Zn6PtO8 in Fm-3m, (110) surface by r²SCAN → surface energy 1.24 J/m2
calcium manganese aluminum oxide CaMnAlO<sub>4</sub> in Pnma by r²SCAN → formation energy -2.85 eV/atom
RuIr<sub>2</sub>Sn<sub>7</sub> intermetallic in I4/mmm, (1 1 0) face by r²SCAN → surface energy 1.02 J/m2
iron oxide Fe<sub>9</sub>O<sub>10</sub> in P-1 by r2SCAN+U → bulk modulus 165 GPa
RbSr7Cu4(AsO4)7(SO4) in Pm by r2SCAN+U → calculated band gap 2.13 eV
Sr<sub>10</sub>(O<sub>2</sub>)(PO<sub>4</sub>)<sub>6</sub> in P-3 by r²SCAN → bulk modulus 83 GPa
Cs<sub>2</sub>Zr<sub>3</sub>Nb<sub>6</sub>Sn<sub>4</sub>C<sub>6</sub> in R-3 by r²SCAN → bulk modulus 42 GPa
LaAc<sub>3</sub>Fe<sub>2</sub>Ga<sub>2</sub>O<sub>12</sub> in R32 by r²SCAN → volume 12.4 Å³/atom
Ca2ThF6 in P6_3/mmc by r2SCAN+rVV10 → magnetic moment 0.00 μB/atom
SrAg<sub>2</sub>GeS<sub>4</sub> in I222 by r2SCAN+rVV10 → formation energy -0.89 eV/atom
AlTcSi<sub>23</sub>O<sub>47</sub> in P1 by r²SCAN → volume 12.9 Å³/atom
yttrium mercury hafnium nitride YHgHf<sub>2</sub>N<sub>2</sub> in P6<sub>3</sub>/mmc by r²SCAN → bulk modulus 163 GPa
Ti<sub>5</sub>Ta<sub>2</sub>Si<sub>2</sub>N<sub>10</sub> in P-3m1 by PBEsol → volume 9.9 Å³/atom
Sc5Zr2WN8 in C2/m by r²SCAN → volume 11.2 Å³/atom
indium nitride InN in F-43m by r2SCAN+rVV10 → formation energy -0.14 eV/atom [expt.: InN (P63mc): formation enthalpy = -0.0889 eV/atom (298.15 K)]
Ti<sub>3</sub>O<sub>3</sub>N<sub>2</sub> in Cmcm, neutral missing Ti atom (v<sub>Ti</sub>) by r²SCAN → change of the net moment by a vacancy 0.00 μB
CdAl2SiP4 in I-4, (121) surface by r2SCAN+rVV10 → surface energy 1.10 J/m2
PbIn2O4 in Fd-3m by r²SCAN → bulk modulus 132 GPa
C15 LaAl<sub>2</sub>, (3 3 1) face by r²SCAN → surface energy 1.11 J/m2
CuGaCOCl4 in P-1, (012) surface by r2SCAN+rVV10 (remark: perhaps lowered by a distortion) → surface energy 0.12 J/m2
CdAl intermetallic in P-3m1 by r2SCAN+rVV10 → density 6.16 g/cm³, energy above competing phases 42 meV/atom, cohesive energy 2.49 eV/atom, states at Fermi level 0.32 per eV per atom
TaMoCN in Pmm2 by r²SCAN → density 11.88 g/cm³, energy above competing phases 22 meV/atom, cohesive energy 7.21 eV/atom, states at Fermi level 0.08 per eV per atom
Na<sub>2</sub>La<sub>2</sub>Ag(BO<sub>3</sub>)<sub>3</sub> in Ima2 by r²SCAN → volume 12.7 Å³/atom
magnesium zirconium fluoride MgZrF<sub>6</sub> in R-3 by r²SCAN → density 3.12 g/cm³, energy above competing phases -3 meV/atom, cohesive energy 5.55 eV/atom
niobium molybdenum oxide Nb<sub>2</sub>MoO<sub>8</sub> in P1 by r²SCAN → formation energy -2.58 eV/atom
RbAgHfSeS<sub>2</sub> in P2<sub>1</sub>/m by DD-RSH-CAM with spin-orbit coupling → calculated excess of the least direct gap over the band gap by DD-RSH-CAM 0.04 eV
Na<sub>3</sub>SiTe<sub>3</sub> in P2<sub>1</sub>/c by r2SCAN+rVV10 → density 3.75 g/cm³, energy above competing phases 4 meV/atom, cohesive energy 3.05 eV/atom [expt.: density = 3.7 g/cm³ (K6Sn2Te6 type, direct density measurement)]
CsBaTa<sub>3</sub>Ru<sub>8</sub>In<sub>2</sub>Sn<sub>5</sub> in P-4m2 by r2SCAN+rVV10 → density 8.81 g/cm³, energy above competing phases 76 meV/atom, cohesive energy 5.55 eV/atom, states at Fermi level 0.27 per eV per atom
LiSr<sub>3</sub>AlSb<sub>2</sub>Se<sub>2</sub> in P2/m by r²SCAN → shear modulus 29 GPa, Young's modulus 70 GPa
strontium hafnium nitride SrHf<sub>3</sub>N<sub>4</sub> in R-3m by r²SCAN → surface energy of the lowest termination of the easiest face 1.10 J/m², work function of the lowest termination of the easiest face 3.22 eV
Th<sub>5</sub>Pd<sub>2</sub>Au intermetallic in I4/mcm by r²SCAN → magnetic moment 0.00 μB/atom
bismuth gallium oxide BiGaO<sub>4</sub> in P2/c by r²SCAN → density 8.28 g/cm³, energy above competing phases 64 meV/atom, cohesive energy 4.11 eV/atom